According to DFT-r2SCAN, NaIrSe2 in P-3m1 has an electron effective mass m* of 0.32 m0.